Q: What does r2SCAN with a full core hole give for an O atom (neighbours Ga at 1.85 Å (which has 4 O), Zn at 1.87 Å (3 O), In at 2.27 Å (6 O), In at 2.39 Å (6 O); 3.02 Å from the defect) at an O vacancy (charge 0; the missing O was bonded to 2 Ga and 1 Zn; nearest metals Ga at 1.6 Å, Ga at 1.6 Å, Zn at 2.0 Å, Zn at 3.8 Å and In at 3.8 Å) in InGaZnO4 with an amorphous structure (1 eV broadening, energy scale calibrated to ZnO's measured peak) (remark: not checked against measurements; a learned potential made the glass)?
A: The O K-edge absorption cross section at the 1st of 5 peaks is 0.95 Mb, the cross section at the 2nd of 5 maxima in the O K-edge NEXAFS is 0.87 Mb, the O K-edge XAS peak height (absolute cross section, 3rd of 5 peaks) is 0.70 Mb, the O K-edge XAS intensity at the top of peak 4 of 5 (as a cross section) is 0.36 Mb and the O K-edge XAS intensity at the top of peak 5 of 5 (as a cross section) is 0.38 Mb.

Task: estimate the LAK with a full core hole on r2SCAN geometries result for an O atom (neighbours Zn at 1.94 Å (which has 4 O), Zn at 1.94 Å (4 O), Zn at 1.94 Å (4 O), Zn at 2.27 Å (5 O)) in non-crystalline In–Ga–Zn oxide with [In]:[Ga]:[Zn] = 1:1:4 (defect-free, quenched sample 3, 1 eV broadening, energy scale calibrated to ZnO's measured peak) (remark: not checked against measurements; a learned potential made the glass).
Answer: O K-edge absorption cross section at the 1st of 2 peaks 0.78 Mb and cross section at the 2nd of 2 maxima in the O K-edge NEXAFS 0.87 Mb

Task: estimate the r2SCAN with half a core hole result for an O atom (neighbours Ga at 1.87 Å (which has 4 O), In at 2.13 Å (5 O), In at 2.16 Å (5 O)) in non-crystalline In–Ga–Zn oxide with [In]:[Ga]:[Zn] = 3:1:1 (defect-free, quenched sample 4, 1 eV broadening, energy scale calibrated to ZnO's measured peak) (remark: not checked against measurements; a learned potential made the glass).
Answer: O K-edge absorption cross section at the 1st of 4 peaks 1.09 Mb, cross section at the 2nd of 4 maxima in the O K-edge NEXAFS 1.09 Mb, O K-edge XAS peak height (absolute cross section, 3rd of 4 peaks) 0.63 Mb and O K-edge XAS intensity at the top of peak 4 of 4 (as a cross section) 0.52 Mb

Task: estimate the r2SCAN with half a core hole result for an O atom (neighbours Ga at 1.78 Å (which has 4 O), Ga at 1.78 Å (4 O); 3.63 Å from the defect) at an O vacancy (charge 0; the missing O was bonded to 3 Ga; nearest metals Ga at 1.3 Å, Ga at 1.7 Å, Ga at 2.4 Å, Ga at 3.3 Å and Ga at 3.7 Å) in Ga2O3 with an amorphous structure (1 eV broadening, energy scale calibrated to ZnO's measured peak) (remark: not checked against measurements; a learned potential made the glass).
Answer: O K-edge absorption cross section at the 1st of 3 peaks 0.93 Mb, cross section at the 2nd of 3 maxima in the O K-edge NEXAFS 0.86 Mb and O K-edge XAS peak height (absolute cross section, 3rd of 3 peaks) 0.68 Mb

Task: estimate the r2SCAN with a full core hole result for an O atom (neighbours In at 2.11 Å (which has 5 O), In at 2.12 Å (6 O), In at 2.21 Å (5 O), In at 2.32 Å (6 O)) in non-crystalline In–Ga–Zn oxide with [In]:[Ga]:[Zn] = 2:1:1 (defect-free, quenched sample 4, 1 eV broadening, energy scale calibrated to ZnO's measured peak) (remark: not checked against measurements; a learned potential made the glass).
Answer: O K-edge absorption cross section at the 1st of 3 peaks 1.05 Mb, cross section at the 2nd of 3 maxima in the O K-edge NEXAFS 0.68 Mb and O K-edge XAS peak height (absolute cross section, 3rd of 3 peaks) 0.74 Mb

Task: estimate the r2SCAN with half a core hole result for an O atom (neighbours Ga at 1.82 Å (which has 4 O), In at 2.06 Å (5 O), In at 2.22 Å (6 O)) in non-crystalline In-Ga oxide of metal composition In:Ga = 3:1 (defect-free, quenched sample 4, 1 eV broadening, energy scale calibrated to ZnO's measured peak) (remark: not checked against measurements; a learned potential made the glass).
Answer: O K-edge absorption cross section at the 1st of 3 peaks 1.03 Mb, cross section at the 2nd of 3 maxima in the O K-edge NEXAFS 0.70 Mb and O K-edge XAS peak height (absolute cross section, 3rd of 3 peaks) 0.74 Mb

Task: estimate the r2SCAN with half a core hole result for an O atom (neighbours Zn at 1.88 Å (which has 4 O), Zn at 1.95 Å (4 O), In at 2.12 Å (5 O)) in non-crystalline In–Ga–Zn oxide with [In]:[Ga]:[Zn] = 1:3:2 (defect-free, quenched sample 2, 1 eV broadening, energy scale calibrated to ZnO's measured peak) (remark: not checked against measurements; a learned potential made the glass).
Answer: O K-edge absorption cross section at the 1st of 5 peaks 0.82 Mb, cross section at the 2nd of 5 maxima in the O K-edge NEXAFS 0.76 Mb, O K-edge XAS peak height (absolute cross section, 3rd of 5 peaks) 0.85 Mb, O K-edge XAS intensity at the top of peak 4 of 5 (as a cross section) 0.82 Mb and O K-edge XAS intensity at the top of peak 5 of 5 (as a cross section) 0.55 Mb

Q: What does r2SCAN with a full core hole give for an O atom (neighbours Zn at 1.91 Å (which has 4 O), In at 2.12 Å (6 O), In at 2.22 Å (6 O), In at 2.51 Å (6 O)) in non-crystalline In–Ga–Zn oxide with [In]:[Ga]:[Zn] = 5:1:6 (defect-free, quenched sample 3, rearranged to a lower form, 1 eV broadening, energy scale calibrated to ZnO's measured peak) (remark: not checked against measurements; a learned potential made the glass)?
A: The O K-edge absorption cross section at the 1st of 4 peaks is 0.99 Mb, the cross section at the 2nd of 4 maxima in the O K-edge NEXAFS is 0.82 Mb, the O K-edge XAS peak height (absolute cross section, 3rd of 4 peaks) is 0.75 Mb and the O K-edge XAS intensity at the top of peak 4 of 4 (as a cross section) is 0.34 Mb.

Task: estimate the r2SCAN with half a core hole result for an O atom (neighbours Zn at 1.94 Å (which has 4 O), Zn at 2.01 Å (4 O), Zn at 2.03 Å (4 O), In at 2.06 Å (5 O)) in non-crystalline In-Zn oxide of metal composition In:Zn = 1:3 (defect-free, quenched sample 3, rearranged to a lower form, 1 eV broadening, energy scale calibrated to ZnO's measured peak) (remark: not checked against measurements; a learned potential made the glass).
Answer: O K-edge absorption cross section at the 1st of 4 peaks 0.80 Mb, cross section at the 2nd of 4 maxima in the O K-edge NEXAFS 0.89 Mb, O K-edge XAS peak height (absolute cross section, 3rd of 4 peaks) 1.17 Mb and O K-edge XAS intensity at the top of peak 4 of 4 (as a cross section) 0.60 Mb

Task: estimate the LAK with a full core hole on r2SCAN geometries result for an O atom (neighbours Zn at 1.91 Å (which has 4 O), Zn at 1.93 Å (3 O), In at 2.19 Å (5 O), In at 2.41 Å (6 O); 3.43 Å from the defect) at an O vacancy (charge +2; the missing O was bonded to 2 In and 1 Zn; nearest metals In at 2.0 Å, In at 2.1 Å, Zn at 2.8 Å, Zn at 3.3 Å and Zn at 3.5 Å) in non-crystalline In-Zn oxide of metal composition In:Zn = 1:1 (1 eV broadening, energy scale calibrated to ZnO's measured peak) (remark: not checked against measurements; a learned potential made the glass).
Answer: O K-edge absorption cross section at the 1st of 4 peaks 1.13 Mb, cross section at the 2nd of 4 maxima in the O K-edge NEXAFS 0.60 Mb, O K-edge XAS peak height (absolute cross section, 3rd of 4 peaks) 0.40 Mb and O K-edge XAS intensity at the top of peak 4 of 4 (as a cross section) 0.38 Mb

Task: estimate the r2SCAN with half a core hole result for an O atom (neighbours In at 2.17 Å (which has 5 O), In at 2.22 Å (5 O), In at 2.28 Å (4 O), In at 2.32 Å (6 O); 3.64 Å from the defect) at an O vacancy (charge 0; the missing O was bonded to 3 In; nearest metals In at 1.5 Å, In at 1.8 Å, In at 3.0 Å, In at 3.6 Å and In at 3.7 Å) in In2O3 with an amorphous structure (1 eV broadening, energy scale calibrated to ZnO's measured peak) (remark: not checked against measurements; a learned potential made the glass).
Answer: O K-edge absorption cross section at the 1st of 2 peaks 1.25 Mb and cross section at the 2nd of 2 maxima in the O K-edge NEXAFS 1.04 Mb

Q: What does r2SCAN with half a core hole give for an O atom (neighbours In at 2.08 Å (which has 6 O), In at 2.18 Å (6 O), In at 2.26 Å (6 O), In at 2.63 Å (5 O); 2.6 Å from the defect) at an O vacancy (charge 0; the missing O was bonded to 2 In and 1 Zn; nearest metals In at 1.7 Å, In at 1.9 Å, Zn at 2.1 Å, In at 3.4 Å and In at 3.5 Å) in non-crystalline In–Ga–Zn oxide with [In]:[Ga]:[Zn] = 10:1:1 (1 eV broadening, energy scale calibrated to ZnO's measured peak) (remark: not checked against measurements; a learned potential made the glass; it may ionize in a larger cell)?
A: The O K-edge absorption cross section at the 1st of 3 peaks is 1.23 Mb, the cross section at the 2nd of 3 maxima in the O K-edge NEXAFS is 0.87 Mb and the O K-edge XAS peak height (absolute cross section, 3rd of 3 peaks) is 0.48 Mb.

Q: What does r2SCAN with half a core hole give for an O atom (neighbours Ga at 1.97 Å (which has 3 O), Zn at 2.01 Å (4 O), In at 2.15 Å (4 O), In at 2.32 Å (6 O); 2.5 Å from the defect) at an O vacancy (charge 0; the missing O was bonded to 1 In, 1 Ga and 1 Zn; nearest metals Ga at 1.5 Å, Zn at 1.6 Å, In at 2.2 Å, Zn at 3.3 Å and Zn at 3.4 Å) in non-crystalline In–Ga–Zn oxide with [In]:[Ga]:[Zn] = 2:1:2 (1 eV broadening, energy scale calibrated to ZnO's measured peak) (remark: not checked against measurements; a learned potential made the glass)?
A: The O K-edge absorption cross section at the 1st of 3 peaks is 0.46 Mb, the cross section at the 2nd of 3 maxima in the O K-edge NEXAFS is 1.03 Mb and the O K-edge XAS peak height (absolute cross section, 3rd of 3 peaks) is 1.17 Mb.